Simulation summary

Q: What does PBE0-D3(BJ)//ωB97X-D3(BJ) give for the gas-phase dissociative ionization e⁻ + MoO2Cl2(py) → MoO2Cl2⁺ + pyridine + 2 e⁻ (py: pyridine) (remark: not checked against measurements)?
A: The thermochemical threshold E_th(0 K) is 12.26 eV.

Task: estimate the ωB97M-V//r2SCAN+rVV10 with a CCSD(T) cluster correction result for the reaction O-H* + SiMe3(NEt2) → O-SiMe3* + HNEt2 (first ligand exchange) on amorphous SiO2 surface with an OH density of 4.1 nm⁻² (1.45 nm² supercell) (remark: r2SCAN+rVV10 missed its lab check on barriers; a higher saddle may lie on the way; one patch of a glass that a learned potential made; the reference surface relaxed to a lower form; the saddle covers only a later part of the step).
Answer: barrier height with respect to the start of the path 0.54 eV, relative energy of the transition state (zero = separated reactants) -0.67 eV, backward barrier from the adsorbed products 0.94 eV and overall energy barrier including desorption (largest rise from any state to a later one) 0.61 eV

Task: estimate the r2SCAN+rVV10 on rescaled r2SCAN geometries result for oxygen trapped by the titanium vacancy in TiAl (space group P4/mmm) (remark: not checked against measurements; run without spin, though r2SCAN would give the crystal moments).
Answer: log10 of the vacancy-to-host-atom ratio at which half of the oxygen is trapped at 100 °C -7.8, log10 of the vacancy-to-host-atom ratio at which half of the oxygen is trapped at 400 °C -4.7 and log10 of the vacancy-to-host-atom ratio at which half of the oxygen is trapped at 800 °C -3.3

Task: estimate the r2SCAN meta-GGA result for a-ZrO2/a-SiO2 interface with a nearby oxygen vacancy (at a depth of 5.6 Å in amorphous ZrO2 from interface 1, 3-fold coordinated by Zr) (remark: one site in one model; a lower structure may be missing; the same calculation in HSE06 missed its lab check).
Answer: effective U for charge state +1 0.49 eV

Q: What does DFT (PBEsol) give for t-phase HfO2 (P42/nmc) with 12.5% Bi (cation-site basis) and 3.12% compensating O vacancies (O-site basis) (fully relaxed, single Hf28Bi4O62 SQS) (remark: the same calculation in r2SCAN+rVV10 missed its lab check; the tetragonal cell is distorted, and is tetragonal only on average)?
A: The ΔE relative to the polar Pca2_1 phase is -2.7 meV per formula unit.

Q: What does r2SCAN meta-GGA give for a nearest-neighbor V_Y–V_O pair in C-type Y2O3 (lowest-energy configuration for each charge state) (remark: not checked against measurements)?
A: The lowest eigenvalue of the elastic dipole tensor in charge state -1, with the Fermi level at the VBM (positive for lattice expansion) is -0.6 eV, the second-largest principal value of the elastic dipole tensor P_ij at q = -1 with the Fermi level at the valence band edge (positive sign for expansion) is 9.4 eV and the P_max(q = -1, E_F = E_VBM), largest eigenvalue of the elastic dipole tensor (positive = expansion) is 10.6 eV.

Task: estimate the detailed balance with unit sticking on optB88-vdW//rev-vdW-DF2 result for cyclo[CH2CH2CH2CH2CH2] adsorbed on RuSi(110) (CsCl structure) with mixed Ru/Si termination (remark: the same calculation in rev-vdW-DF2 missed its lab check on binding energies).
Answer: common logarithm of the desorption rate coefficient k_des in s⁻¹ at 200 °C 9.9, common logarithm of the desorption rate coefficient k_des in s⁻¹ at 300 °C 11.0 and common logarithm of the desorption rate coefficient k_des in s⁻¹ at 400 °C 11.7

Q: What does r2SCAN meta-GGA give for the Si adatom on Os/Si-terminated CsCl-type OsSi(110) (ideal cut) (remark: not checked against measurements; this ideal face wouldn't be stable in equilibrium; uses lower magnetic states in which it wasn't relaxed)?
A: The hop-rate prefactor along [001] (Vineyard, harmonic approximation) is 0.70 THz and the magnitude of the imaginary mode frequency at the saddle point for the hop along [001] is 2.6 THz.

Q: What does RPBE//rev-vdW-DF2 give for an adlayer of atomic Ta on Al-terminated Al3Ta(110) (1.4 nm² cell) (remark: not checked against measurements; lies above a mixture of thinner and denser layers in rev-vdW-DF2)?
A: The E_form per adsorbate (mean, 2.9 nm⁻², μ_Ta = bulk Ta) is 1.10 eV, the E_form per adsorbate (mean, 4.3 nm⁻², μ_Ta = bulk Ta) is 1.23 eV, the E_form per adsorbate (mean, 7.2 nm⁻², μ_Ta = bulk Ta) is 0.97 eV, the E_form per adsorbate (mean, 8.6 nm⁻², μ_Ta = bulk Ta) is 0.82 eV, the E_form per adsorbate (mean, 11.5 nm⁻², μ_Ta = bulk Ta) is 0.83 eV and the E_form per adsorbate (mean, 12.9 nm⁻², μ_Ta = bulk Ta) is 0.77 eV.

Q: What does r2SCAN+rVV10 give for 6-atom Cu cluster on the Ir(111) surface (most stable of the structures adsorbed flat)?
A: The shortest Cu-Cu distance in the cluster is 2.52 angstrom, the d_min to surface Ir is 2.49 angstrom, the total Bader charge of the cluster is 0.97 e, the net Hirshfeld spin moment of the cluster is 0.0 Bohr magnetons and the cluster–substrate binding energy excluding the relaxation of the detached cluster (positive = bound) is 12.37 eV.

Task: estimate the DFT (PBEsol) result for the tetragonal P42/nmc phase of ZrO2 with Y (6.25% of cation sites) and Ge (3.12% of cation sites), charge-balanced by vacancies on 1.56% of the O sublattice (fully relaxed, single Zr29Y2GeO63 SQS) (remark: not checked against measurements).
Answer: mean electronic dielectric constant 5.46

Q: What does r2SCAN + one-dimensional multiphonon theory with HSE06 coupling give for a Re_Hf center in monoclinic HfO2 (net magnetization 1 μB (q = -4), 0 μB (q = -5)) (remark: an unsure charge correction; the repulsion is overstated; such values missed their lab check badly, and real capture can be far faster)?
A: The σ_n(T = 300 K) for direct multiphonon capture of an electron at a defect of charge -4 is 1.8e-22 cm².

Task: estimate the PBE0-D3(BJ)//ωB97X-D3(BJ) result for bond scission in a free V(NH2)4 molecule to form V(NH2)3 and NH2 (remark: not checked against measurements).
Answer: bond dissociation energy (BDE) at 0 K 3.19 eV

Task: estimate the r2SCAN-D4//ωB97X-D3(BJ) result for gaseous Si(CH2Ph)Cl3 (name: (benzyl)trichlorosilane) (remark: not checked against measurements).
Answer: ionization energy without geometry relaxation 8.71 eV, adiabatic ionization energy 8.43 eV and vertical photodetachment energy of the anion 2.70 eV

Task: estimate the r2SCAN+rVV10//rev-vdW-DF2 result for the elementary step cyclo[C(CCH3)CCHCHCH]* → cyclo[C(CCH3)CCCHCH]* + H* on the Ni/Si-terminated NiSi(111) surface (remark: the same calculation in rev-vdW-DF2 missed its lab check).
Answer: E_TS − E_IS, with the adsorbed reactant as initial state 0.72 eV

Task: estimate the one-shot HSE06 on r2SCAN+rVV10 orbitals and geometries result for a free-standing (100) slab of tetragonal (P42/nmc) Hf0.5Zr0.5O2 with 8 cation layers (indices defined for lattice constants 3.6, 3.6, 5.2 Å, hafnium and zirconium occupying alternate planes, double-sided adsorption with 4 H2O per side in a 37 Å² cell) (remark: not checked against measurements).
Answer: energy measured from the monoclinic (P21/c) bulk and a reservoir of free H2O at 0 K 14.4 meV per cation and bulk energy of the parent phase with respect to monoclinic P21/c bulk 125.5 meV per cation